First-principles data

Calculations on rhombohedral Y2GeS in R-3m with r2SCAN+rVV10 yield a formation energy from the elements of -1.72 eV atom⁻¹.
With r2SCAN+rVV10, we obtain for BaTaO2N in Pmc21 a formation energy from the elements of -2.73 eV atom⁻¹.
Calculations on monoclinic Y3CuAs2O2 in P2_1/c with r2SCAN+rVV10 yield a theoretical density of 5.94 g/cc, an energy above the convex hull of competing phases of 69 meV atom⁻¹, an E_coh of 5.96 eV atom⁻¹ and a density of states at the Fermi level of 0.09 per eV per atom.
With r2SCAN+rVV10, we obtain for triclinic YCoGaTe5 in P-1 a formation energy from the elements of -0.62 eV atom⁻¹.
Calculations on monoclinic Ni3SiO5 in P2_1/m with r2SCAN+U yield a theoretical density of 5.40 g/cc and an energy above the convex hull of competing phases of 11 meV atom⁻¹.
Calculations on a scheelite-type CaMoO4(112) slab in I4_1/a with r²SCAN yield a surface energy of 0.63 J m⁻².
With r²SCAN, we obtain for NbMn2GaC2 in P63/mmc a net spin moment of 0.00 μ_B/atom.
Calculations on monoclinic BaSrYTaO6 in P2_1 with DD-RSH-CAM with spin-orbit coupling yield a calculated energy band gap of 6.54 eV.
Calculations on monoclinic ZnAl2SiO6 in P2/c with r²SCAN yield a net spin moment of 0.00 μ_B/atom.
Calculations on YC3N5 in Cm with r2SCAN+rVV10 yield a net spin moment of 0.00 μ_B/atom.
With r2SCANh, we obtain for triclinic Li2Ag2MgBeSi2S8 in P1 a net spin moment of 0.00 μ_B/atom.
Calculations on Fe7CoRh6 in R-3 (transition: Curie) with r2SCAN linear response, Monte Carlo yield a Curie temperature from linear response of 1136 K.
With r²SCAN, we obtain for trigonal FeNi3Al2 in P-3m1 a mean atomic volume of 11.6 Å³/atom.
With r²SCAN, we obtain for tetragonal AuBe12 in I4/mmm a net spin moment of 0.00 μ_B/atom.
With r2SCAN+U, we obtain for CoIrO3 in R3c a calculated energy band gap of 0.00 eV.
Calculations on monoclinic LaSc3O6 in P2_1/c with r²SCAN yield a mean atomic volume of 12.9 Å³/atom.